Calculated properties

SnGeSe2 (Pmc21) by HSE => calculated lowest direct bandgap 1.48 eV, calculated band gap including spin-orbit coupling 1.10 eV, calculated lowest direct energy gap with spin–orbit effects 1.41 eV
tetragonal Er4Si2O7S3 (I41/amd, no. 141) by HSE (remark: 4f levels left out) => calculated lowest direct bandgap 3.64 eV
orthorhombic BaHoCo4O7 (Cmc21, no. 36) by HSE (remark: 4f levels left out) => calculated lowest direct bandgap 2.16 eV
monoclinic Rb2Rh2NpS6 (C2/m, no. 12) by HSE => calculated lowest direct bandgap 2.25 eV